First-principles data

platinum diselenide (0001)/SnSb2Te4(0001) contact
functional: r2SCAN+rVV10 with HSE06 band edges
remark: this method failed a lab check: a barrier's change between two metals on one substrate
Schottky barrier height for electrons: 0.13 eV
Schottky barrier height for holes: 0.09 eV

amorphous Al2Ti2O7 on InAs
functional: r2SCAN with hybrid band edges
remark: a learned potential made the glass; this method failed its lab check
electron injection barrier: 2.378 eV
hole injection barrier: 2.954 eV

palladium(110)/single-layer zirconium nitride chloride
functional: r2SCAN+rVV10 with HSE06 band edges
remark: this method failed a lab check: a barrier's change between two contacts, against spectra
Schottky barrier height for electrons: 0.154 eV
Schottky barrier height for holes: 2.727 eV

dinickel phosphide contact to InAlAs2(001)
functional: r2SCAN with HSE06 band edges
remark: this method failed its lab check
Schottky barrier height for electrons: 0.72 eV
Schottky barrier height for holes: 0.64 eV

cobalt monosilicide contact to silicon(110), with Ga segregated at the interface
functional: r2SCAN with HSE06 band edges
remark: this method failed its lab check
Schottky barrier height for electrons: 0.63 eV
Schottky barrier height for holes: 0.49 eV

Pd2B contact to 6H-SiC(0001)
functional: r2SCAN with HSE06 band edges
remark: this method failed its lab check
Schottky barrier height for electrons: 1.42 eV
Schottky barrier height for holes: 1.49 eV

YRh5 contact to aluminum nitride (0001)
functional: r2SCAN with HSE06 band edges
remark: this method failed its lab check
Schottky barrier height for electrons: 3.02 eV
Schottky barrier height for holes: 2.58 eV

dicobalt boride (101)/barium zinc oxysulfide (010) contact
functional: r2SCAN+rVV10 with HSE06 band edges
remark: this method failed a lab check: a barrier's change between two metals on one substrate
Schottky barrier height for electrons: 1.08 eV
Schottky barrier height for holes: 2.30 eV

La2BiO2(101)/indium fluoride (01-12) contact
functional: r2SCAN+rVV10 with HSE06 band edges
remark: this method failed a lab check: a barrier's change between two metals on one substrate
Schottky barrier height for electrons: -0.07 eV
Schottky barrier height for holes: 6.51 eV

Ba on InGaAs2(001)
functional: r2SCAN with HSE06 band edges
remark: this method failed a lab check: a barrier's change between two contacts on one III–V crystal; this method failed a lab check: a barrier's change between two nitrides or other such compounds on Si or Ge
Schottky barrier height for electrons: -0.06 eV
Schottky barrier height for holes: 0.58 eV

PtSn4 contact to germanium(001)
functional: r2SCAN with HSE06 band edges
remark: this method failed its lab check
Schottky barrier height for electrons: 0.68 eV
Schottky barrier height for holes: -0.02 eV

Au2Pb on GaN(000-1)
functional: r2SCAN with HSE06 band edges
remark: this method failed its lab check
Schottky barrier height for electrons: 2.07 eV
Schottky barrier height for holes: 1.08 eV

Pt(001) on Si3N4(0001) (α-silicon nitride structure)
functional: r2SCAN+rVV10 with HSE06 band edges
Schottky barrier height for electrons: 4.35 eV

amorphous Al0.6Si0.4O1.24N0.31 on GaN
functional: r2SCAN with hybrid band edges
remark: a learned potential made the glass; this method failed a lab check: barrier for electrons
electron injection barrier: 2.971 eV

corundum-structured alumina(01−12)–osmium(0001) interface
functional: r2SCAN+rVV10 with HSE06 band edges
Schottky barrier height for electrons: 4.33 eV

V3Sb(100)/cubic carbon(100) contact
functional: r2SCAN+rVV10 with HSE06 band edges
remark: this method failed a lab check: a barrier's change between two metals on one substrate
Schottky barrier height for electrons: 3.62 eV
Schottky barrier height for holes: 1.69 eV